DFT results

Formula, Symmetry, System, lab value, Theory, Remark, Result
rhombohedral Ba2ScTaS6, R-3, "(11-20) surface, 14.1 Å slab", -, WC, doubtful: it includes the strain energy of another functional's geometry, surface energy per unit area 0.53 J m-2
tetragonal TiPtSi, I-4m2, "point defect V_Pt[0], -0.8% biaxial epitaxial strain on (001) (ordered-phase indexing), 24-atom simulation cell, elemental phases as reference", -, PBE, -, energy of formation 3.32 eV
GaSb, -, "thin (100)-oriented layer, approx. thickness 11 Å, As instead of the outermost Sb", -, vdW-DF-cx, -, computed band gap Eg 0.00 eV
tetragonal Na4H3F, P4/mmm, "(110) surface, 11.8 Å slab", -, HSE06@PBE, -, "computed direct gap Eg,dir 4.353 eV"
W2MoSi6, C222, "(001) surface, 6.6 Å film", -, vdW-DF-C09, -, work function 4.34 eV
zinc-blende SiC, -, "point defect Li_i[0], 54 atoms per supercell", -, PBE+D3(BJ), doubtful, total magnetic moment per cell 0.104 μB; maximum site-projected spin moment 0.004 μB
hexagonal ordered Hf0.5Zr0.5, P-6m2, "(11-20) surface, 4.8 Å slab", -, PBEsol, -, work function 3.36 eV
tetragonal CaPd2Si2, I4/mmm, -, -, LDA, -, volume per atom 16.6 Å³ per atom
akimotoite (MgSiO3), R-3, -, "MgSiO3 (phase not stated): static permittivity 6 (ceramic, at 1 MHz)", LDA, -, total (electronic + ionic) dielectric constant 9.0
InAl2N3, P63mc, "O substituting for N (next to 1 Al and 3 In), 1 in 18", -, PBE, doubtful: it includes the strain energy of another functional's geometry, energy of substitution -1.81 eV
rhombohedral Ca3La3CdPb, R-3m, -, -, PBE, doubtful: it includes the strain energy of another functional's geometry, heat of formation -0.20 eV per atom
monoclinic ordered Ge1.5Si1.5N4, C2, "point defect Ga_Si (site 2 of 2), site fraction 1/6", -, LDA, -, computed maximum gap around the Fermi energy 2.819 eV; computed HOMO-LUMO gap 0.000 eV